Calculated properties

Crystal  Space group  Functional  Result
SmAsO₄  No. 88  hybrid DFT (HSE06)  density 6.53 g/cm³; energy above competing phases 16 meV/atom
LiPdH  No. 123  DFT (r2SCAN)  density 6.35 g/cm³; cohesive energy 3.09 eV/atom; states at Fermi level 0.169 per eV per atom